Computed values

HSE06 on r²SCAN geometries gives an H atom (neighbours Ga at 1.66 Å (which has 4 O), Ga at 2.15 Å (4 O); nearest O at 2.47 and 2.52 Å) at an O vacancy holding one H (charge 0; as H on metal; the missing O was bonded to 3 Ga; nearest metals Ga at 2.0 Å, Ga at 2.1 Å, Ga at 2.1 Å, Ga at 3.0 Å and Ga at 3.2 Å) in amorphous Ga2O3 (remark: not checked against measurements; a learned potential made the glass; this form is never the stable one in HSE06) a ¹H a_iso of 3.4 MHz, a weakest principal hyperfine coupling to the hydrogen-1 nucleus of 2.0 MHz, a principal ¹H hyperfine coupling constant of intermediate magnitude of 2.3 MHz and a largest-magnitude eigenvalue of the ¹H hyperfine matrix of 6.1 MHz.
PW6B95-D3(BJ)//ωB97X-D3(BJ) gives the reactant adduct in the vapor-phase protolysis step WO₂Cl₂ + PH₃ → WO₂(PH₂)Cl + HCl (S = 0) (remark: not checked against measurements) an enthalpy minus the summed enthalpies of the isolated reactants, all at 298 K of -29.5 kJ/mol.
hybrid DFT (HSE06) predicts that Mn_{Zn} in zincite (zinc monoxide) (charge 0, spin 5/2, about C3v symmetry, nucleus: Zn with 4 O at 1.97 to 1.98 Å, 3.22 Å from the atom with the most spin, mean of 3 alike) has a quadrupole coupling constant of ⁶⁷Zn of 2.10 MHz, an EFG asymmetry parameter η of 0.61, a Voronoi spin population of the atom of 0.003 electrons and a d-projected spin magnetization within the atom's PAW sphere of 0.001 electrons.
ωB97M-V/SMD//B3LYP-D4 predicts that the third transition state in the aqueous cleavage of the Si-N bond of SiF3-N(SiH3)2 (a cluster model of silicon nitride) by HF2⁻ (6 further explicit waters, etchant at 1 mol/L, associative path; at this point: 2 H transfers) has a Wiberg bond order (WBO) of the silicon–nitrogen bond to the leaving group of 0.53, an IAO charge on the central Si atom of 1.95 e and an IAO charge q(N) of the leaving atom of -1.30 e.
RPBE on rescaled rev-vdW-DF2 geometries predicts that a substitutional hydrogen impurity on a host site 2.3 Å below the stepped (101̄5) face of ruthenium (vacancy formation included, H at the side of the vacancy) (remark: the same calculation in rev-vdW-DF2 missed its lab check on pure metals; metastable, as the impurity lies lower away from the site) has a defect formation energy of substitutional H at Ru site, referenced to gaseous ½ H₂ and elemental solid Ru of 1.96 eV and an E_seg (vs. equivalent site 3.9 Å deep, negative when this site is preferred) of -0.50 eV.
rev-vdW-DF2 gives an ordered monolayer of the amine C8H19N (R-NH2 → RNH2*, R = octyl) on bare tetragonal SrTiO3(001), SrO-ended (areal density 4.95 nm⁻², 3-molecule supercell) a tail gauche bond count of 0 per cell, a ⟨N_bonds⟩ (molecule–surface) of 1 per molecule and a mean N_ads–Sr_surf bond length of 2.72 Å.
r²SCAN + one-dimensional multiphonon theory with HSE06 coupling predicts that Au_{In} in bixbyite diindium trioxide (6-fold O-coordinated In site, mean distance 2.19 Å, total magnetic moment 1 μB for q = +1 and 0 μB for q = 0, metastable configuration for q = +1) (remark: one charge is never the lowest (negative U); the host also self-traps holes; depends on where the coupling is taken; such values missed their lab check badly, and real capture can be far faster) has a σp(T = 300 K) for direct multiphonon capture of a hole at a defect of charge 0 of 7.8e-16 cm².
LAK on r²SCAN geometries predicts that an O atom (bonded to 3 Ga and 1 Zn; 2.43 Å from the defect) at an O vacancy (charge +2; the missing O was bonded to 3 Ga; nearest metals Ga at 2.6 Å, Ga at 2.7 Å, Ga at 2.8 Å, Ga at 3.0 Å and Ga at 3.4 Å) in gallium zinc oxide (amorphous, 5 Ga per 1 Zn) (remark: such values missed their lab check; a learned potential made the glass; the sign means little, as η is near 1) has a C_Q (e²qQ/h) of ¹⁷O of 4.58 MHz.
DFT (r2SCAN) predicts that Co at the Σ3 symmetric tilt boundary with (112) boundary plane and [11̄0] tilt axis in fcc Ir (0.72 nm² per solute atom) (remark: this method missed its lab check) has a lowest segregation energy, referenced to a substitutional site in bulk Ir (negative values favour segregation) of -0.10 eV.
r²SCAN with HSE06 band edges + a hydrogenic model with r²SCAN's band mass gives I_{Se} in Zn₄SeS₃ (P4̄3m, No. 215) (chemically ordered alloy, growth conditions giving the lowest formation energy, Δμ(I) = -1.06 eV, Δμ(Se) = -1.7 eV with respect to elemental I and Se) (remark: not checked against measurements) a formation energy E_f of the defect with charge 0 for a Fermi level at the top of the valence band of 1.94 eV.
TASK on r²SCAN geometries predicts that SnO2 (P42/mnm) with Se on 3.12% of the O sites (1.7×10²¹ cm⁻³) (periodic array of neutral dopants, at the undoped r2SCAN lattice, site symmetry m, no spin-orbit coupling) (remark: not checked against measurements; another form is close in energy, and other methods may prefer it) has a ΔE on doping of the lowest split VBM level of -0.140 eV, a spectral weight of the lowest sublevel of the split valence band edge of 78 %, a doping-induced shift of the second-lowest sublevel of the split valence band edge of 0.694 eV and a spectral weight (SW) of the second lowest of the levels split from the top of the valence band of 8 %.
r²SCAN+rVV10 gives o-ZrO₂ (Pca2₁, polar) ((101)-oriented layer strained biaxially by +2%, whole-crystal polarization flip where former spacer layers turn polar and former polar layers turn into spacers) an average anion displacement during polarization switching, measured against the cations of 0.528 Å and an effective charge of an anion over its travel of -1.95 e.
DLPNO-CCSD(T)/CBS//B3LYP-D4 plus ωB97M-V/SMD solvation predicts that the aqueous oxidation of the Si-H bond of Si(CH3)3-H (a cluster model of hydrogen-rich SiC or SiCO) by H2O2 (one-step oxidation, [etchant] = 1 M, 3 extra explicit H2O) (remark: this method missed its lab check; the change with temperature is unreliable; B3LYP-D4 and ωB97M-V disagree, so the saddle may be misplaced) has a per-bond log10 TST rate (rate in s⁻¹) for 1 M etchant at T = 80 °C of -9.3.
DFT (PBEsol) predicts that the band of the antisymmetric Mo-Cl stretch of Cl bonded to Hf and Mo (mixed with the skeletal bend at Mo bonded to four Cl and two O; one mode per cell) at the reacting site after the step MoCl5 → MoCl4* + Cl* on clean (1̄11) facet of m-HfO₂ (computational cell 1.3 nm² in area) (remark: not checked against measurements; the product may have lower forms; less sure, as it couples to atoms that were held) has an out-of-plane IR intensity per cell of 0.2 km/mol.
r²SCAN+rVV10 gives the reaction Ga(CH3)3(g) + NH2* → NH(Ga(CH3)2)* + CH4(g) (exchange with a surface group; the two bonds swap partners) at a surface Ga atom on otherwise clean GaN(10-10) (a neighbouring N bears H, 1.32 nm² cell) a Ga-N internuclear distance across the new bond in the optimized product structure of 1.92 Å.
rev-vdW-DF2 gives Cu(CF2C(O)CHC(CF3)O) adsorbed on Al/Cu-terminated η2-CuAl(001) (axes b < c < a) an intramolecular Cu–O bond length of the adsorbed species of 2.06 Å and a largest C-F bond length inside the adsorbate of 1.41 Å.